compound  space group  system  theory  remark  result
Sn5C3Si2  Cm  -  HSE  -  density of states within about 0.2 eV of the Fermi level 0.085 states/eV per atom
CdZn2WAs4  I-42m  lattice parameters set to MgZn2WAs4 values  r²SCAN  without LO-TO splitting  highest zone-center phonon frequency 275 cm⁻¹
CdHgZn2S4  Cm  -  r²SCAN  -  lattice constant a 14.68 Å; lattice constant b 3.963 Å; lattice constant c 6.947 Å; density 5.284 g/cm³; mean distance to the nearest neighbour 2.391 Å; β of the conventional cell 117.2 °
SrCdWMoO8  I-4  -  GGA-PBEsol  -  elastic constant C33 116.9 GPa; elastic constant C44 16.56 GPa; Poisson's ratio (Hill average) 0.372; longitudinal speed of sound in a polycrystal 4.273 km/s; transverse speed of sound in a polycrystal 1.928 km/s; elastic Debye temperature 273.3 K
InBPAs  Pmm2  -  PET-OMAD-S (machine-learned potential)  without LO-TO splitting  highest zone-center phonon frequency 632 cm⁻¹
ZrTi5O3  P31m  -  GGA-PBEsol  -  volume 13 Å³ per atom
Sc2SbAs  R-3m  -  LDA  -  lowest optical phonon at the zone centre (negative if imaginary) 146.1 cm⁻¹
NiAu  P4/nmm  at 4 GPa  r²SCAN  -  volume 14 Å³ per atom
HfTa2NbC4  Pmmm  lattice parameters set to VTa2NbC4 values  r²SCAN  -  density of states within about 0.2 eV of the Fermi level 0.284 states/eV per atom
CaZn3SeTe3  R3m  (0001)-plane biaxial strain: +0.8%  LDA  -  volume 29 Å³ per atom
AsSeBr  P3m1  -  PET-OMat-S+D3(BJ) (machine-learned potential)  -  lowest optical phonon at the zone centre (negative if imaginary) 85.37 cm⁻¹; mean lattice thermal conductivity at 300 K 3.208 W/(m K); lattice thermal conductivity across the c axis at 300 K 4.541 W/(m K); lattice thermal conductivity along the c axis at 300 K 0.542 W/(m K); mean lattice thermal conductivity at 300 K with a single isotope of each element 3.224 W/(m K)
SrAgAsO4  Cmcm  -  r²SCANh  -  theoretical band gap 2.8 eV